| Compound | Case | Functional | Remark | Migration barrier of the P_Ir–V_Ir complex in the [-101] direction [eV] | Migration barrier of the P_Ir–V_Ir complex in the [1-21] direction [eV] | Energy barrier for P interstitial or interstitialcy migration along [-101] [eV] | Energy barrier for P interstitial or interstitialcy migration along [1-21] [eV] |
|---|---|---|---|---|---|---|---|
| lateral P transport along the coincidence interface of the (111) face of Ir with the Si-terminated (111) face of 3C-SiC | 4:3 heterointerface supercell, azimuthal angle 30°, misfit strain of 1.9% and 1.9% accommodated in SiC | PBEsol | the same calculation in r2SCAN missed its lab check; an idealized interface | 1.93 | 1.93 | 1.51 | 1.51 |